Simulation summary

reaction Ru(acac)2(CO)2(g) + 6 (CH3)2NNH2(g) → Ru(s) + 6 CH3NCH2(g) + 6 HCN(g) + 6 CO(g) + 13 H2(g), acac: acetylacetonate
functional: ωB97M(2) with measured sublimation enthalpies
remark: the same calculation in ωB97M-V missed its lab check
ΔH_r at 298 K: 13.61 eV

the reaction Mo(C6H6)2(g) + 6 CH3CH2OH(g) → Mo(s) + 6 CH3CHO(g) + 6 C2H4(g)
functional: ωB97M-V with measured sublimation enthalpies
remark: this method missed its lab check
ΔH_r at 298 K: 3.83 eV